TiTe in P4/nmm, #129, neutral C$_{\mathrm{i}}$, 32-atom cell, Ti-rich
functional: DFT-LDA
remark: doubtful: it includes the strain energy of another functional's geometry
defect formation energy: 1.55 eV

Ni$_2$Si in Fm-3m, #225, (111)-oriented surface, 15.2 Å film
functional: DFT (r2SCAN)
work function: 4.50 eV
experimental value: Ni2Si (Pnma): work function 4.9 eV